Computed values

## cubic Cd₃BeTe₄ in P4̄3m
the study of doping limits (r²SCAN+rVV10, against HSE06's band edges) results
depth of the n-type pinning level below the bottom of the conduction band: 0.39 eV
p-type doping limit above the VBM: -0.40 eV
larger of the n-type and p-type doping limits: 0.39 eV

## tetragonal NaAgO in I4/mmm
HSE06 results
calculated min. direct gap: 2.60 eV
calculated band gap with SOC: 2.41 eV
mass density: 4.66 g/cm3
decomposition energy (negative if stable): -61 meV per atom

## tetragonal ordered Ge₀.₂₅Si₀.₇₅ in P4̄m2, Mg interstitial defect (Mgᵢ)
the study of a defect (r²SCAN, against HSE06's band edges) results
energy of formation of the defect with the Fermi energy at the gap centre, in the growth limit that favours it: 2.30 eV
energy to form the interstitial from its elemental reservoir at a mid-gap Fermi level: 1.77 eV

## orthorhombic Ti₄MoCo in Cmmm
PBEsol results
mass density: 6.51 g/cm3
decomposition energy (negative if stable): 33 meV per atom
density of states at the Fermi level: 1.46 per eV per atom

## YGa15As12P4 in R3m
r²SCANh results
formation energy: -0.51 eV/atom

## LiGe3SbTe5 in R3m
r²SCAN+rVV10 results
mass density: 5.98 g/cm3
decomposition energy (negative if stable): 33 meV per atom
cohesive energy: 3.13 eV/atom

## L12 GdAl₃
r2SCAN results
mass density: 5.12 g/cm3
decomposition energy (negative if stable): 33 meV per atom
cohesive energy: 4.12 eV/atom
density of states at the Fermi level: 0.27 per eV per atom
experiment: GdAl3 (P63/mmc): density 4.979 g/cm³ (X-ray density)

## (21̄1̄2)-oriented trigonal NdHfSbO₆ surface in P312
r2SCAN results
surface energy: 1.19 J/m²

## ErMo2Al4 in I4/mmm, (321) surface
r2SCAN results
workfunction: 4.00 eV

## hexagonal KCuSe in P6₃/mmc
r2SCAN results
magnetization M: 0.00 μB/atom

## Ca2VO4Br in Pbcm
DD-r²SCANH with spin-orbit coupling results
DD-r2SCANH minimum direct gap minus fundamental gap: 0.02 eV

## cubic MoSi in P2₁3
r2SCAN results
mass density: 7.19 g/cm3
decomposition energy (negative if stable): 107 meV per atom
cohesive energy: 5.47 eV/atom
density of states at the Fermi level: 0.61 per eV per atom

## Ba4HfO6 in R-3c, K on Ba's site
r²SCAN, against HSE06's band edges results
min(E_T − E_V, E_C − E_T) for the deepest defect level: 0.62 eV
E_A − E_V: 0.62 eV

## (101̄3)-oriented hexagonal MoNiP₂ surface in P6₃/mmc
r2SCAN results
remark: on (10−13), O next to Mo, H to Mo and P
dissociative adsorption barrier of gas-phase H₂O (r2SCAN): 0.17 eV
energy barrier for H₂O dissociation from the molecularly adsorbed state (r²SCAN): 0.82 eV
r2SCAN saddle-point energy for H₂O dissociation: 0.17 eV

## Y5Sb4Te in Immm
r2SCAN results
modulus of rigidity (G): 41 GPa
elastic modulus (E): 101 GPa

## (310)-oriented tetragonal Fe₂B surface
r2SCAN results
surface energy: 2.98 J/m²

## tetragonal La₄Bi₂O in P4/nmm
r²SCAN+rVV10 results
calculated band gap: 0.00 eV

## tetragonal Sr₁₂Al₁₄O₃₃ in I4̄, Be interstitial defect (Beᵢ)
the study of a defect in DD-RSH-CAM (in r²SCAN's lattice) results
donor level below the CBM (DD-RSH-CAM): 0.69 eV
min(E_T − E_V, E_C − E_T) for the deepest defect level in DD-RSH-CAM: 0.98 eV

## orthorhombic Cd₂ZnS₃ in Imm2
r2SCAN results
formation energy: -0.86 eV/atom

## triclinic RuZn₁₆Sn₁₅As₂₄N₈ in P1
r2SCAN results
mass density: 5.85 g/cm3
decomposition energy (negative if stable): 115 meV per atom
cohesive energy: 3.02 eV/atom

## (001)-oriented monoclinic Ba(O₂)₂ surface in C2/c
r2SCAN results
surface energy: 0.28 J/m²

## trigonal ordered ZnTe₀.₈Se₀.₂ in P3m1
r²SCAN+rVV10 results
flatness of the equilibrium crystal shape: 1

## orthorhombic Tb₂FeCo₂ in Immm
r2SCAN results
remark: 4f moments left out
largest atomic magnetic moment: 2.76 Bohr magnetons
J_s: 0.00 T
magnitude of the spin polarisation of the Fermi-level density of states: 0.00 %
FM stabilisation energy against the most favourable competing order: -44 meV per magnetic atom

## benitoite-type BaSi₄O₉
r2SCAN results
mass density: 3.80 g/cm3
decomposition energy (negative if stable): 9 meV per atom
cohesive energy: 6.41 eV/atom